Compound & Space group & Method & Result \\
\hline
Y-Rh-Pt compound Y$_{5}$RhPt$_{2}$ & No. 55 & DFT (r2SCAN) & density of states at the Fermi level with spin-orbit coupling 0.76 per eV per atom; E$_{coh}$ with spin-orbit coupling 5.42 eV atom⁻¹ \\
gallium uranium chloride GaUCl$_{6}$ & No. 12 & r2SCAN+rVV10 & hole DOS mass m$_{dh}$ 4.9 m0; 300 K effective density of valence-band states N$_{V}$ 2.7e+20 cm⁻³; spacing between the uppermost valence band and the next one of like spin 0.00 eV \\
potassium manganate(V) & No. 121 & r2SCAN+U & T$_{N}$ 1.7 K; magnetic transition temperature (MFA) 2.4 K; Curie–Weiss temperature -4.4 K; magnon band width 0.82 meV; maximum magnon velocity 0.43 km s⁻¹; minimum spin-wave velocity 0.30 km s⁻¹ \\
Mg-Rh-Au compound Mg$_{8}$Rh$_{2}$Au & No. 12 & DFT (r2SCAN) & enthalpy of formation -0.37 eV atom⁻¹ \\
Ir-Pd compound Ir$_{8}$Pd & No. 139 & DFT (r2SCAN) & mean Bader charge on iridium atoms 0.00 e; mean Bader charge on palladium atoms 0.02 e \\
calcium beryllium plutonium nitride CaBePu$_{2}$N$_{4}$ & No. 63 & DFT (r2SCAN) & resistivity–mean free path product along the worst axis 187 ×10⁻¹⁶ Ω m²; transport spin polarisation 100 % \\
Y2RhGa & P4/mmm & DFT (r2SCAN) & elastic shear modulus 34.4 GPa; E 91.3 GPa; Poisson ratio (ν) 0.33; D$_{calc}$ 6.79 g/cc; bulk modulus of elasticity 86.9 GPa; universal anisotropy index A^U 0.19 \\
VCsOCl$_{4}$ & No. 5 & r2SCAN+rVV10 & Cs 5p PDOS per atom integrated over occupied states 6.0; centre of gravity of the occupied Cs 5p states with respect to the top of the valence band -6.03 eV; V 3d PDOS per atom integrated over occupied states 3.1; centre of gravity of the occupied V 3d states with respect to the top of the valence band -3.38 eV; O 2p PDOS per atom integrated over occupied states 4.4; centre of gravity of the occupied O 2p states with respect to the top of the valence band -3.45 eV \\
Hf-Zr-Nb compound HfZrNb$_{14}$ & No. 65 & DFT (r2SCAN) & interband part of Im ε(ω) at a photon energy of 0.5 eV 126; interband part of Im ε(ω) at a photon energy of 0.75 eV 58; interband part of Im ε(ω) at a photon energy of 1 eV 30; interband part of Im ε(ω) at a photon energy of 1.25 eV 21; interband part of Im ε(ω) at a photon energy of 1.5 eV 17; interband part of Im ε(ω) at a photon energy of 2 eV 14 \\
thallium cerium protactinium sulfide Tl$_{2}$Ce$_{2}$PaS$_{6}$ & No. 12 & r2SCAN+rVV10 & 300 K effective density of valence-band states N$_{V}$ 3.9e+20 cm⁻³; spacing between the uppermost valence band and the next one of like spin 0.22 eV; energy offset to the valence-band maximum of the other spin channel 1.73 eV \\
Y3Fe7Cu2 & R-3m & DFT (r2SCAN) & bare plasma frequency ω$_{pl}$ 3.14 eV; rms Fermi velocity ⟨v_F²⟩^(1/2) 2.87 ×10⁵ m/s; figure of merit ρ$_{0λ}$ 18.5 ×10⁻¹⁶ Ω m²; lowest plasma frequency ω$_{p}$ 2.97 eV; maximum plasma frequency 3.46 eV; ρλ along the most favorable axis 16.7 ×10⁻¹⁶ Ω m² \\
La4Bi2PSe & P2/m & r2SCAN+rVV10 & interband part of Im ε(ω) at a photon energy of 3 eV 9.9; interband part of Im ε(ω) at a photon energy of 5 eV 8.5 \\
CaZrSi$_{6}$O$_{15}$·2H$_{2}$O & No. 12 & DFT (r2SCAN) & V/N 12.9 Å³ per atom \\
C$_{19}$H$_{13}$ClO$_{2}$ & No. 4 & r2SCAN+rVV10 shifted to the HSE06 gap & RI at 589 nm (along b) 1.86; refractive index at 589 nm nearly normal to the bc plane 1.94; n(589 nm) at 5° from c 2.15 \\
barium calcium gallium silicide BaCaGa$_{2}$Si$_{2}$ & No. 194 & DFT (r2SCAN) & real part of the dielectric constant at a wavelength of 633 nm 14; Im(ε) at 633 nm 9.5 \\
Cs2H2As2O7 & C2/c & DFT (r2SCAN) & As 4p PDOS per atom integrated over occupied states 1.3; centre of gravity of the occupied As 4p states with respect to the top of the valence band -4.24 eV; O 2p PDOS per atom integrated over occupied states 5.0; centre of gravity of the occupied O 2p states with respect to the top of the valence band -2.03 eV \\
Co$_{2}$Ca$_{3}$Si$_{4}$O$_{14}$ & No. 8 & hybrid DFT (HSE06) & calculated E$_{g}$^dir 3.38 eV \\
Rh-In-Ga compound Rh$_{6}$In$_{5}$Ga & No. 65 & DFT (r2SCAN) & Rh–Ga nearest-neighbor distance 2.67 Å; Rh–In nearest-neighbor distance 2.71 Å \\
Hf2CoNi & Fm-3m & DFT (r2SCAN) & density of states at the Fermi level with spin-orbit coupling 0.65 per eV per atom; E$_{coh}$ with spin-orbit coupling 5.69 eV atom⁻¹ \\
rubidium sodium magnesium bromide RbNaMgBr$_{4}$ & No. 11 & r2SCAN+rVV10 & average QTAIM atomic volume of Rb 29.3 Å3; average QTAIM atomic volume of Na 10.6 Å3; average QTAIM atomic volume of Mg 6.2 Å3; average QTAIM atomic volume of Br 44.6 Å3 \\
Mg-Pt-Zn compound MgPt$_{9}$Zn$_{2}$ & No. 123 & DFT (r2SCAN) & elastic shear modulus 78.4 GPa; E 211 GPa; Poisson ratio (ν) 0.34; D$_{calc}$ 17.7 g/cc; bulk modulus of elasticity 225 GPa; universal anisotropy index A^U 0.68 \\
C$_{24}$H$_{16}$FeN$_{10}$Se$_{2}$ & No. 2 & r2SCAN+rVV10 shifted to the HSE06 gap & calculated E$_{onset}$ − E$_{g}$ 0.08 eV; optical absorption edge at 10 μm⁻¹ (direct transitions only) 2.80 eV; optical absorption coefficient for vertical transitions at a wavelength of 589 nm 0.00 per μm; ideal solar cell efficiency for a 0.5 μm thick absorber with direct absorption only 11.4 % \\
La-Mg-Cu compound La$_{2}$MgCu$_{2}$ & No. 127 & DFT (r2SCAN) & PDOS(E$_{F}$) of lanthanum 5d orbitals per eV per atom of La 1.44; PDOS(E$_{F}$) of lanthanum 4f orbitals per eV per atom of La 0.15; PDOS(E$_{F}$) of copper 3d orbitals per eV per atom of Cu 0.068 \\
Ga$_{3}$Cu$_{3}$Te$_{4}$Se$_{2}$ & No. 5 & hybrid DFT (HSE06) & calculated E$_{g}$^dir 1.31 eV; calculated band gap with SOC 1.11 eV; calculated direct gap E$_{g}$,dir with spin-orbit coupling included 1.11 eV \\